First-principles data

When the reaction Hf(CH3)2Cp2* → Hf(cyclo[CCHCHCHCH])(CH3)2(Cp)* + H* on Hf/N-terminated HfN(100) is calculated with RPBE//rev-vdW-DF2 (remark: this method puts whole depositions too far uphill; an adsorbed state has a lower form, perhaps behind a barrier), the reaction energy at infinite separation of the adsorbed species is -0.59 eV. We ran r2SCAN-D4/SMD//B3LYP-D4 on Si–O bond cleavage in Si(OH)2F-OSi(OH)3 (a cluster model of SiO2) by H3PO4 in aqueous solution (+1 explicit H2O, [etchant] = 1 M, associative route) (remark: this method missed its lab check) and found that its ΔG(separated reactants → reactant complex) at 25 °C is -7.4 kJ mol⁻¹, its ΔG for forming the first intermediate, an adduct, from the separate reactants at 25 °C is 14.3 kJ mol⁻¹, its relative Gibbs energy of TS2 (hydrogen transfer, 25 °C, separated reactants as zero) is 41.5 kJ mol⁻¹, its ΔG of the second intermediate vs. separated reactants (adduct, 25 °C) is 45.9 kJ mol⁻¹, its ΔG(separated reactants → Si-O cleavage TS3) at 25 °C is 49.9 kJ mol⁻¹ and its Gibbs free energy change from the separated reactants to the product complex at 25 °C is 13.9 kJ mol⁻¹. We ran PBEsol ΔSCF on r2SCAN+rVV10 geometries on a C atom (in a molecule with no bond to the surface; bonded to H and 2 C; one of 5 alike) of intact adsorbed PhSH on hydroxylated α-Al2O3(0001) termination with 15.3 μ-OH/nm² (areal coverage of 0.73 per square nanometer) (remark: not checked against measurements) and found that its core-level C 1s binding-energy shift (relative to C bonded to H and 2 C in gaseous PhSH, a mean over 5 such atoms) is -0.91 eV. When a Ga vacancy near the interface of Al2O3 on As-terminated In0.5Ga0.5As(001) (2.4 Å into the In0.5Ga0.5As from interface 1, the upper As-terminated (001) face of In0.5Ga0.5As against Al2O3, at a site bonded to 4 As) is calculated with HSE (remark: one site in one model; the defect moves or rebonds away from this site; includes a wider rearrangement of the stack; not converged with the cell's size; this method missed its lab check), the Fermi level position above the In0.5Ga0.5As VBM where the stable charge state changes between +1 and -1 is 0.04 eV, the E_c − E(+1/-1), In0.5Ga0.5As is 0.48 eV, the ε(+1/-1) − E_VBM, a-Al2O3 is 4.11 eV and the E_C − E_t (+1/-1, a-Al2O3) is 1.33 eV. We ran HSE on a Si vacancy with added 4 H near the interface of Si3N4 on Si(001) (1.2 Å into the Si from interface 1) (remark: one site in one model; the defect moves or rebonds away from this site; includes a wider rearrangement of the stack; a nearby site is lower; a lower state of another sort isn't counted; its depth differs with its charge; not checked against measurements) and found that its energy released on binding 4 free H atoms at constant charge +2 is 12.16 eV. We ran harmonic transition-state theory on rev-vdW-DF2 on the reaction SiH2Cl2* → SiHCl2* + H* on Si-terminated Mo3Si(110) precovered with 5.9 I per nm² (1.35 nm² cell) (remark: this method missed its lab check on clean surfaces' barriers; an adsorbed state may be short-lived) and found that its log₁₀ of the forward rate constant k_f (s⁻¹) at 200 °C is 1.3, its log₁₀ of the forward rate constant k_f (s⁻¹) at 300 °C is 3.1, its log₁₀ of the forward rate constant k_f (s⁻¹) at 400 °C is 4.4 and its 300 °C reverse rate constant per site at unit coverages, log10(k/s⁻¹) is 12.4. We ran PBEsol ΔSCF on r2SCAN+rVV10 geometries on a Zn atom (in C2H5Zn; bonded to C, and to 3 Ru of the surface) of reacted ZnEt2 (split into C2H5Zn (on Ru) and C2H5 (on Ru)) on Ru(0001), with a quarter layer of O in hcp hollows (2×2) (coverage 0.57 per nm²) (remark: its lab check passed, but had no case like this; its calibration, in a metal, may not carry over; other products may be lower) and found that its Zn 2p3/2 BE (vs. E_F, one-point calibration to experiment) is 1021.11 eV. When an O atom (bonded to 2 In, 1 Ga and 1 Zn; 2.53 Å from the defect) at interstitial H (charge -1; as a hydroxyl; nearest metals Ga at 2.3 Å, In at 2.7 Å, Zn at 2.7 Å, In at 2.9 Å and In at 3.0 Å) in amorphous InGaZnO_x (In/Ga/Zn molar ratio 2/1/3) is calculated with HSE06 on r2SCAN geometries (remark: such values missed their lab check; a learned potential made the glass; the structure isn't a minimum in HSE06; it may ionize in a larger cell; metals trap two of the electrons, and in HSE06 such forms are almost never as stable as charge +1), the C_Q(¹⁷O) is 2.65 MHz. When a bilayer of GaSe-type GaInSe2 (Se-Ga-In-Se from the bottom) in AbbA AccA stacking (stacking listed bottom to top, anions in uppercase) is calculated with LDA (remark: not checked against measurements), the energy relative to AbbA BaaB stacking is 64.79 meV per unit cell, the interlayer spacing d (between the facing atomic planes) is 3.736 angstrom and the Δφ (electrostatic potential in vacuum, above minus below) is -403.1 mV. We ran DD-RSH-CAM on Cd on Hf's site in HfO2 (P42/nmc) and found that its (2−/0) defect level above the top of the valence band is 2.22 eV and its (2−/0) defect level below the bottom of the conduction band is 5.13 eV. When one Kr atom in vitreous LaAlO3 (at one cell's bottleneck, in a ring of 5 Al and 5 O atoms, centred 1.62 Å from the nearest atom of the undisturbed glass, closest contact Kr to O 2.56 Å, at the transition state) is calculated with r2SCAN+rVV10 (remark: a learned potential made the glass; bonds of the glass change; a lower path may be missing), the q_Bader(Kr) is -0.08 e, the Δr_max of the host atoms is 1.21 angstrom and the strain energy of the glass network is 1.56 eV. When the reaction Ir(hfac)(CO)2* → Ir(hfac)(CO)* + CO* on Ir(211) precovered with 7.7 CO per nm² (1.82 nm² cell, hfac: hexafluoroacetylacetonate) is calculated with harmonic transition-state theory on RPBE//rev-vdW-DF2 (remark: it may split as it lands; may be too fast, as any rise to the separated fragments isn't counted; the reactant is unbound in this method, so this means little), the log₁₀ of the forward rate constant k_f (s⁻¹) at 200 °C is 10.4, the log₁₀ of the forward rate constant k_f (s⁻¹) at 300 °C is 10.8 and the log₁₀ of the forward rate constant k_f (s⁻¹) at 400 °C is 11.2. We ran ωB97M-V//r2SCAN+rVV10 on the reaction C2H5* + H* → C2H6(g) (recombinative desorption) at two bonded surface atoms (In-C2H5 and Sb-H) on otherwise clean InSb(110) (1.80 nm² cell) (remark: not checked against measurements) and found that its energy of reaction to the separated products is -0.59 eV, its surface reaction energy excluding product desorption is -0.91 eV and its E_des of the gaseous product is 0.31 eV. When a lone Ti atom adsorbed on Rh(111) with both in-plane lattice constants expanded by 3% is calculated with transition-state theory on PBEsol (remark: not checked against measurements), the single-path hopping rate in the most favorable direction at 25 °C is 1.6e+07 s⁻¹, the single-path hopping rate in the most favorable direction at 100 °C is 1.8e+08 s⁻¹, the single-path hopping rate in the most favorable direction at 250 °C is 2.9e+09 s⁻¹ and the single-path hopping rate in the most favorable direction at 400 °C is 1.4e+10 s⁻¹. We ran PBEsol (partly with r2SCAN force constants) + T-matrix and Boltzmann transport on silicon-site vanadium in beta-Si3N4 (P63/m, hexagonal) (q = +1, defect density 1×10²⁰ cm⁻³, RTA at 300 K, without phonon-carrier scattering) (remark: the same calculation in r2SCAN missed its lab check on dopants that give free carriers; the defect's scattering is probably a little low; this method makes the pure crystal's conductivity far too high) and found that its frequency at which the cumulative κ_L reaches 50% of its total is 3.7 THz and its mean free path below which phonons carry 50% of the heat is 260 nm. When Cr_Ga in GaAs (energetically preferred configuration in each charge state) is calculated with HSE, the lowest principal value of the elastic dipole tensor for q = -1, E_F = E_VBM (positive = expansive) is -1.5 eV, the intermediate principal value of the elastic dipole tensor (positive = expansive) for charge state -1, Fermi level at the VBM is 3.3 eV and the maximum eigenvalue of the elastic dipole tensor P_ij for q = -1 and E_F = E_VBM (positive = expansive) is 3.3 eV. We ran r2SCAN+rVV10 on the etch step ClF3(g) → ClF2 (near the surface, with no covalent bond to it) + F (on 1 Se), where the ClF2 is held as an anion (ClF3 breaking its Cl-F bond) on monolayer WSe2 (1.51 nm² cell) (remark: not checked against measurements) and found that its E_ads = E(surface + reactant) − E(surface) − E(reactant) is -0.45 eV and its ΔE (separated reactants → product) is -0.64 eV. When W_Nb in Al3Nb (I4/mmm, tetragonal) is calculated with r²SCAN, the W Bader charge is -3.12 e, the local magnetic moment on W is 0 μB, the relaxation volume is -4.7 Å^3 and the shortest tungsten-aluminum distance is 2.70 angstrom. When Zr on Nb's site in NbSi2 (P6222) (rich limits set by the pure elements or spontaneous vacancies, ignoring other compounds) is calculated with optB86b-vdW on r2SCAN geometries (remark: not checked against measurements), the defect formation energy of dissolved Zr, Nb-rich chemical potentials, bulk Zr reference is 0.02 eV and the defect formation energy of dissolved Zr, Si-rich chemical potentials, bulk Zr reference is -1.57 eV. When gaseous cyclo[C(CH2CH3)(SiCl3)CHCHCHCH] (10 Pa in N2 carrier gas at 100 Pa) is calculated with unimolecular rate theory on CCSD(T)//PBE0-D3(BJ) (remark: the same calculation in ωB97M-V missed its lab check on main-group rates; faster routes may be missing), the log10(k_max / s⁻¹) for total one-step unimolecular decomposition at 400 °C, with k_max an upper bound is -2.2. When an extra Ir atom in amorphous sp²-bonded BN (charge 0, mean over cells' lowest sites) is calculated with HSE06 on r2SCAN geometries (remark: not checked against measurements; the glass is a bond-switching model; the guest binds to a flaw of the glass in some cells; the glass settled further in some cells), the solution energy referenced to the isolated Ir atom is -4.33 eV. When Sb on Si's site next to Te on Si's site in diamond cubic Si (Fd-3m) (net spin 1 μB at charge +2 and 0 μB at charge +1) is calculated with HSE (remark: it has rearranged away from the named sites; the pair isn't bound at some charges; one vibration describes it poorly; such values missed their lab check), the Huang–Rhys factor S for relaxation in charge state +2 from the geometry of charge state +1 is 65, the effective phonon energy ħΩ in charge state +2, along the +2/+1 configuration coordinate is 8 meV, the Huang–Rhys factor S for relaxation in charge state +1 from the geometry of charge state +2 is 30 and the effective phonon energy ħΩ in charge state +1, along the +2/+1 configuration coordinate is 10 meV. When an F atom (in F5Mo; bonded to Mo; F-Mo 1.86 Å) of reacted MoF6 (split into F5Mo (on O and Y) and F (on Y)) on bare (111) slab of bixbyite-phase Y2O3 (areal coverage of 0.52 per square nanometer) is calculated with r2SCAN ΔSCF on r2SCAN+rVV10 geometries (remark: not checked against measurements; other products may be lower), the initial-state component of the F 1s binding energy shift with respect to F bound to Mo in gaseous MoF6 is -1.94 eV. When interstitial O near the interface of orthorhombic Hf0.5Zr0.5O2(100) on amorphous SiO2 (0.1 Å into the orthorhombic Hf0.5Zr0.5O2 from interface 1, bonded to 2 Hf + 1 Zr at charge +1, bonded to 1 Hf + 1 Si + 1 Zr at charge -2, Fermi level at the VBM of orthorhombic Hf0.5Zr0.5O2, against O2 molecules) is calculated with HSE (remark: one site in one model; the defect moves or rebonds away from this site; not checked against measurements), the ΔH_f (q = +1) is -0.76 eV, the ΔH_f (q = 0) is 1.01 eV, the ΔH_f (q = -1) is 3.72 eV and the ΔH_f (q = -2) is 5.25 eV. We ran r²SCAN on interstitial H near the interface of pseudomorphic Ge on Si(001) (7.3 Å into the Ge from interface 1, bonded to 2 Ge at charge +1, bonded to 1 Ge at charge -1) (remark: one site in one model; shallow levels aren't counted) and found that its Fermi-level-independent charge state within the band gap of Ge is -1 e. We ran LDA on perovskite BaTiO3 with 4 K for Ba and 4 Nb for Ti in 8 formula units (one quasi-random cell, stress-free, space group Cc) (remark: not checked against measurements) and found that its computed E_gap is 1.6 eV. When wurtzite GaN with Zn on 16.7% of the cation sites and Sn on 16.7% of the cation sites (stress-free, one quasi-random Ga32Zn8Sn8N48 cell, uniform polarization reversal through the layered hexagonal structure) is calculated with r²SCAN (remark: the same calculation in r2SCAN+rVV10 missed its lab check; real films switch at far lower fields), the intrinsic E_c from the steepest slope of the path (forward) is 31.9 MV/cm and the homogeneous-switching coercive field from the path's steepest slope, backward is 31.8 MV/cm. When bulk GaAs (F-43m) in which 1.56% of the gallium sites are occupied by boron (impurity density 3.4×10²⁰ cm⁻³) (periodic charge-neutral doping, pristine r2SCAN lattice constants, SOC not included) is calculated with r²SCAN (remark: not checked against measurements), the number of itinerant carriers in the host bands per dopant is 0.00. We ran r²SCAN on a Ga atom (bonded to 5 O; to 4 O without the defect; 2.70 Å from the defect) at interstitial H (charge -1; as a hydroxyl; nearest metals Zn at 2.4 Å, Ga at 2.4 Å, Ga at 2.4 Å, Ga at 2.5 Å and Ga at 2.7 Å) in amorphous InGaZnO_x (In/Ga/Zn molar ratio 1/4/1) (remark: such values missed their lab check; a learned potential made the glass; metals trap two of the electrons, and in HSE06 such forms are almost never as stable as charge +1; includes a lasting rearrangement of the glass) and found that its ⁷¹Ga quadrupolar coupling constant C_Q is -9.4 MHz and its asymmetry η_Q of the quadrupole coupling tensor is 0.64. When a Zn atom (bonded to 4 O; 3.86 Å from the defect) at interstitial H (charge +1; as a hydroxyl; nearest metals Zn at 2.3 Å, Zn at 2.5 Å, In at 2.8 Å, In at 2.8 Å and In at 3.0 Å) in amorphous ternary oxide containing indium and zinc in a mole ratio of 1 to 3 is calculated with r²SCAN (remark: such values missed their lab check; a learned potential made the glass; includes a lasting rearrangement of the glass), the ⁶⁷Zn quadrupole coupling constant (C_Q) is 40.3 MHz and the asymmetry η_Q of the quadrupole coupling tensor is 0.38. When the reaction Zr* + 4 F* + CO(g) → ZrF4(CO)(g) at the added Zr atom (originally bonded to 6 F) on β-ZrF4(100) with one added ZrF4 unit (1.54 nm² cell) is calculated with r2SCAN+rVV10 (remark: not checked against measurements), the net reaction energy per atom removed is 1.69 eV. We ran r2SCAN ΔSCF on HSE06 geometries on an In atom (bonded to 4 O at 2.06 to 2.17 Å; 2.6 Å from the defect's centre; 3.0 Å into the amorphous In2O3 from the interface) at an O vacancy with 2 N in place of 2 O beside it (charge +2; 0.6 Å into the amorphous In2O3 from the interface) in a stack of amorphous HfO2 on amorphous In2O3 (remark: atoms' shifts narrowly missed their lab check; one small model of the interface; includes a wider rearrangement of the stack) and found that its In 3d XPS peak shift toward higher binding energy from the average position inside the amorphous In2O3 before the defect is introduced is 0.62 eV.